First-principles data

crystal  space group  system  method  remark  surface energy [J/m²]
cadmium(II) iodide (CdI$_{2}$)  P2$_{1}$/c  (110) face  r²SCAN+rVV10  perhaps lowered by a distortion  0.13
RuIr (101) surface  Pmma  -  DFT (r2SCAN)  -  3.07